DFT results

compound	symmetry	theory	remark	bulk modulus K [GPa]
tetragonal BaMnSb	P4/nmm	DFT (PBEsol)	not the ground state	41
rhombohedral Mg3ZnSe4	R-3m	DFT (PBEsol)	-	68
tetragonal Li2BeSnSe4	I-4	DFT (PBEsol)	-	38
TiMo3	P4/mmm	PET-OMAD-S (machine-learned potential)	-	213
cubic ScHfCo4	F-43m	DFT (PBEsol)	-	201
rhombohedral AuPd2Sn2Sb	R-3m	PET-OMAD-S (machine-learned potential)	-	89
orthorhombic CsBa2TaO5	Immm	MACE-MPA-0 (machine-learned potential)	-	72
orthorhombic In2BN2P	Imm2	PET-OMat-S (machine-learned potential)	-	121
tetragonal CsLiSe	P4/nmm	rSCAN	-	20
monoclinic Ge2SnS4	C2/m	PET-OMAD-S (machine-learned potential)	-	45
tetragonal BaRh2P2	I4/mmm	PET-OMAD-S (machine-learned potential)	-	87
orthorhombic HfVTi2N4	Pmmm	DFT (PBEsol)	-	292
hexagonal CaAuAs	P6_3mc	SevenNet-l3i5 (machine-learned potential)	-	51
tetragonal Rh3Cu2In	P4/mmm	DFT (PBEsol)	-	201
rhombohedral PbMgSeTe	R3m	PET-MAD-S 1.6 (machine-learned potential)	-	46
tetragonal Cr4IrRh3	I4/mmm	DFT (PBEsol)	-	303